{"formula": "theta-TaN", "case": "Zr in dilute solid solution", "xc": "DFT (PBEsol)", "ΔH_sol(Zr on Ta site) [eV]": -1.82, "ΔH_sol(Zr on Ta site) at saturation [eV]": 1.02, "misfit volume of substitutional zirconium on the tantalum sublattice [Å³]": 2.6}